DFT results

According to LDA, ordered Sc₀.₅Al₀.₅N [P4/mmm] ((001) in-plane biaxial strain of +1.2%) has an E_strain of 4.301 meV atom⁻¹ and a half-trace of the in-plane stress tensor (compression negative) of 5.652 GPa.

At the PBEsol level, Mg₂Nb₂O₇ [C2/m] shows a conduction-band effective mass of 1.88 mₑ.

According to PBEsol, MoPd₄ [I4/m] ((001) in-plane biaxial strain of +2%) has a DOS near EF (about ±0.2 eV) of 0.797 states/eV per atom, an E_strain of 8.770 meV atom⁻¹ and a half-trace of the in-plane stress tensor (compression negative) of 4.610 GPa.

According to r2SCAN, LaPtPdIn [R3m] has an average volume per atom of 22.3 A^3/atom.